crystal  symmetry  case  method  density of states N(E) averaged over approximately E<sub>F</sub> ± 0.2 eV [states/eV per atom]
Hf2Ni  I4/mcm  (101) surface, 10.0 Å film  LDA  1.079
cubic Nb<sub>3</sub>Cr (110)  Fm-3m, no. 225  slab thickness = 11.2 Å  HSE06  0.946